When tetragonal AgY₄Ga₃ [P4/mmm] is calculated with PBEsol, the volume is 22.3 Å^3/atom.
We ran MACE-MPA-0+D3(BJ) (machine-learned potential) on rhombohedral In₃GaTe₄ [R3m] (remark: without LO-TO splitting) and found that its ω_max(Γ) is 229 cm-1.